- Cs$_4$F$_{10}$Sr$_3$ in I4/mmm, #139: r²SCAN nearest neighbours (Sr–F) 2.38 Å, nearest neighbours (Cs–F) 2.86 Å
- ClLa$_2$N in R$\bar{3}$m, #166: r²SCAN quadrupole coupling size (N) 0.130 MHz, highest NQR line (N) 0.098 MHz, field gradient Vzz (Cl) 2.28 ×10²¹ V/m², field gradient's asymmetry (Cl) 0.00, quadrupole coupling size (Cl) 4.50 MHz, highest NQR line (Cl) 2.25 MHz
- Ni5Pt2Si3 in Cmc21: r²SCAN plasma frequency 2.82 eV, rms Fermi velocity 2.64 ×10⁵ m/s, resistivity times mean free path 18.5 ×10⁻¹⁶ Ω m², lowest plasma frequency 2.52 eV, highest plasma frequency 3.11 eV, resistivity times mean free path along best axis 13.9 ×10⁻¹⁶ Ω m²
- Cs$_2$CuNbS$_4$ in Fddd, #70: r²SCAN+rVV10 quadrupole coupling size (Cu) 7.49 MHz, highest NQR line (Cu) 3.84 MHz, field gradient Vzz (Nb) -4.91 ×10²¹ V/m², field gradient's asymmetry (Nb) 0.32, quadrupole coupling size (Nb) 38.0 MHz, highest NQR line (Nb) 6.28 MHz